Within vdW-DF-C09, Hf3Rh2In3 (P-62m) is found to have an average DOS within approximately ±0.4 eV of the Fermi level of 0.465 states/eV per atom.
Within HSE, S at the N position (site 3 of 6) in ZrTiN2 (P4mm) (1 in 24) is found to have an average DOS within approximately ±0.4 eV of the Fermi level of 0.329 states/eV per atom.
La2NiAg (P21/m) was studied in r²SCAN, where its average DOS within approximately ±0.4 eV of the Fermi level equals 0.831 states/eV per atom.
Within r2SCAN+SOC, Ir2Cu3Al5 (C2/m) is found to have an average DOS within approximately ±0.4 eV of the Fermi level of 0.298 states/eV per atom.
Pd3In (Pm-3m) was studied in GGA-PBEsol, where its average DOS within approximately ±0.4 eV of the Fermi level equals 0.757 states/eV per atom.
Pd2Al (Pnma) was studied in HSE, where its average DOS within approximately ±0.4 eV of the Fermi level equals 0.289 states/eV per atom.
Ti3ZnN (Pm-3m) was studied in r²SCAN, where its average DOS within approximately ±0.4 eV of the Fermi level equals 0.679 states/eV per atom.
Within rev-vdW-DF2, Se at the Te position in La6IrTe2 (P31m) (1 in 6) is found to have an average DOS within approximately ±0.4 eV of the Fermi level of 0.968 states/eV per atom.